Compound	Space group	Method	Result
Ta2MnPt9	P4/mmm	r2SCAN	magnetization M 0.0 μ_B/atom
Ta3VFe2	P4/mmm	r2SCAN	5d orbital population per Ta atom (occupied states) 4.1; centre of gravity of the occupied Ta 5d states with respect to the Fermi energy -2.56 eV; 3d orbital population per V atom (occupied states) 3.9; centre of gravity of the occupied V 3d states with respect to the Fermi energy -1.55 eV; 3d orbital population per Fe atom (occupied states) 6.9; centre of gravity of the occupied Fe 3d states with respect to the Fermi energy -2.21 eV